Simulation summary

With harmonic transition-state theory on rev-vdW-DF2, we obtain for the reaction cyclo[CH(SiH)CHCHCHCH]* → (Cp)* + SiH* on Si-terminated Mo3Si(110) (remark: this method missed its lab check on barriers) a log10 of the forward rate constant in s⁻¹ at 200 °C of 7.3, a log10 of the forward rate constant in s⁻¹ at 300 °C of 8.2, a log10 of the forward rate constant in s⁻¹ at 400 °C of 8.9 and a log10(k_rev/s⁻¹) at 300 °C, per site at unit coverages of 6.6.

With r2SCAN with a full core hole, we obtain for an O atom (neighbours In at 2.06 Å (which has 5 O), In at 2.13 Å (5 O), In at 2.21 Å (5 O), In at 2.45 Å (5 O); 2.4 Å from the defect) at an O vacancy (charge +2; the missing O was bonded to 2 In and 2 Ga; nearest metals Ga at 2.2 Å, In at 2.3 Å, In at 2.5 Å, Ga at 2.8 Å and Zn at 3.3 Å) in amorphous In-Ga-Zn oxide (In:Ga:Zn = 4:1:1) (remark: such values missed their lab check; a learned potential made the glass; includes a lasting rearrangement of the glass) an O K-edge XAS onset shift vs. the same atom in the defect-free structure of 0.13 eV and a ΔE_centroid (O K-edge XAS, relative to the same atom without the defect) of -0.10 eV.

With HSE06 on r2SCAN geometries (VASP), we obtain for P_C at the (4,1) SF on (0001) in silicon carbide (space group P63mc, hexagonal) (4H, Zhdanov sequence running toward the Si face, q = +1, with respect to the same defect at the bulk cubic site on the polar fault's low-energy side) (remark: not checked against measurements; uncertain by about 0.005 eV from the potential step across the fault) a site energy at 0.3 Å from the fault center toward the anion face (cubic stacking) of 0.101 eV, an E_seg (cubic stacking, 2.2 Å from the fault midplane toward the cation face) of 0.163 eV and a site energy at 2.8 Å from the fault center toward the anion face (cubic stacking) of 0.003 eV.

Calculations on a Ga atom (bonded to 5 O; 3.93 Å from the defect) at an O vacancy holding one H (charge +1; as H on metal; the missing O was bonded to 2 In and 1 Ga; nearest metals Ga at 1.7 Å, In at 2.1 Å, In at 3.3 Å, In at 3.5 Å and Ga at 3.6 Å) in a-In–Ga–Zn–O with cation ratio In:Ga:Zn = 2:3:1 with HSE06 on r2SCAN geometries (remark: such values missed their lab check; a learned potential made the glass) yield a ⁷¹Ga quadrupolar coupling constant C_Q of 14.5 MHz.

With ωB97M-V/SMD//B3LYP-D4 with no outer waters, we obtain for C5H5N in aqueous solution (singlet; ligand, in any protonation state: pyridine) a HOMO energy of -9.622 eV, an orbital energy of the possibly diffuse LUMO of 1.202 eV, a ΔG_solv (implicit solvent) of -19.4 kJ/mol and a molecular dipole moment of 3.32 D.

With transition-state theory on ωB97M-V//r2SCAN+rVV10, we obtain for the reaction N-H* + Si3H8 → N-SiH2(SiH3)* + SiH4 on NH2/NH-terminated amorphous Si3N4 (4.3 NH2/nm², 4.3 NH/nm²) (surface cell area 1.16 nm², p = 10 Pa) (remark: not checked against measurements; its edge-sharing tetrahedra may be unusually reactive; one patch of a glass that a learned potential made; other bonds change too; the slab has a lower form) an Arrhenius desorption energy E_des of the gaseous product, T = 250 °C of 0.27 eV and a log10 of the desorption rate constant of the gaseous product in s⁻¹ at 250 °C of 12.1.

Calculations on the Cr + Cr system (two neutral atoms in free space) (state: lowest found, energy reference: free atoms) with scalar-relativistic PBE0 (remark: not checked against measurements) yield an interaction energy at a separation of 1.1 Å of 26.10 eV, an interaction energy at a separation of 1.2 Å of 13.69 eV, an interaction energy at a separation of 1.3 Å of 7.110 eV, an interaction energy at a separation of 1.4 Å of 3.794 eV, an interaction energy at a separation of 1.5 Å of 2.073 eV and an interaction energy at a separation of 1.6 Å of 1.173 eV.

With LAK on r2SCAN geometries, we obtain for an O atom (bonded to 1 In, 1 Ga and 2 Zn; 3.31 Å from the defect) at interstitial H (charge -1; as H on metal; nearest metals In at 1.7 Å, Ga at 2.6 Å, Zn at 2.7 Å, Ga at 2.8 Å and Zn at 3.1 Å) in a-In–Ga–Zn–O with cation ratio In:Ga:Zn = 2:1:3 (remark: such values missed their lab check; a learned potential made the glass; usually not the lowest form at this charge; includes a lasting rearrangement of the glass) a C_Q (e²qQ/h) of ¹⁷O of -1.00 MHz.

Calculations on CH3OH adsorbed on Ru(0001) precovered with 11.8 O per nm² (1.02 nm² cell) with rev-vdW-DF2 (remark: this method missed its lab check on clean surfaces) yield a chemisorption or physisorption energy (negative if bound) of -0.73 eV and a change in adsorption energy relative to the clean surface (positive = weaker binding) of 0.03 eV.

Calculations on anatase TiO2 with 2 La for Ti and 2 Cl for O in 8 formula units (lowest arrangement found, stress-free, space group P-1, the ideal anatase cell's axes a ≤ b) with PBEsol on r2SCAN+rVV10 geometries (remark: this method missed its lab check; the anatase cell is probably only metastable; the anatase cell is partly reconstructed) yield an optical dielectric constant along the a axis of 5.23, a bb component of the electronic dielectric tensor of 4.98 and a clamped-ion dielectric constant in the c direction of 5.11.

With r2SCAN ΔSCF on r2SCAN+rVV10 geometries, we obtain for a surface Ru atom (bonded to H, 6 Al and 4 Ru, and to Cl of the adsorbate; 0.1 Å above the adsorbate-free surface's top heavy atom) beside reacted HCl (split into Cl (on Al and Ru) and H (on Ru)) on bare RuAl(110) (coverage 1.00 per nm²) (remark: its lab check passed, but had no case like this; other products may be lower) an EB(Ru 3d5/2) − EB(substrate Ru 3d5/2) of 0.13 eV, an initial-state term of ΔEB(Ru 3d5/2) relative to the substrate line of 0.24 eV and a final-state (screening) contribution to the Ru 3d5/2 binding energy shift from the substrate line of -0.11 eV.

With HSE06 on r2SCAN geometries, we obtain for an O atom (bonded to 3 In; 1.67 Å from the defect) at interstitial H (charge -1; as a hydroxyl; nearest metals In at 2.4 Å, In at 2.6 Å, In at 2.6 Å, In at 2.9 Å and In at 3.0 Å) in a-InZnO (In:Zn = 5:1) (remark: such values missed their lab check; a learned potential made the glass; it may ionize in a larger cell; metals trap two of the electrons, and in HSE06 such forms are almost never as stable as charge +1; includes a lasting rearrangement of the glass) a C_Q (e²qQ/h) of ¹⁷O of -2.57 MHz.